[CCSD(T) at the basis limit] H3Si–OSiH3 + HF: barrier = 0.934 eV, reaction energy = -0.179 eV
[CCSD(T) at the basis limit] (H3SiO)3Si–OH + HF: barrier = 0.851 eV, reaction energy = -0.431 eV
[MP2 (Psi4, basis: jun-cc-pV(Q+d)Z)] reaction between HF, H2O and F3Si–OSiF3: barrier = 0.164 eV